Calculated properties

When the reaction [C8H11O2Si]* + Ru(tmm)(CO)3 → [C8H11O2Si]Ru(tmm)(CO)2* + CO (Ru(tmm)(CO)3 = tricarbonyl(trimethylenemethane)ruthenium) at a full inhibitor layer of trimethoxy(phenyl)silane (bound by SiPh(OMe)3 + H* → SiC8H11O2* + CH4O; 2.1 per nm²), less one molecule per cell, on a-SiO2 slab with 4.1 surface OH per nm² (surface cell area 1.45 nm²) is calculated with r²SCAN+rVV10 (remark: not checked against measurements; one patch of a glass that a learned potential made; the reference layer relaxed to a lower form; the slab has a lower form), the reaction energy (from the separated reactants to the adsorbed products) is 1.38 eV. We ran r²SCAN+rVV10//rev-vdW-DF2 on the reaction AlH2Cl* → AlHCl* + H* on Al-terminated Al3Ti(110) (remark: this method puts whole depositions too far uphill) and found that its reaction energy (each species adsorbed separately) is 0.05 eV.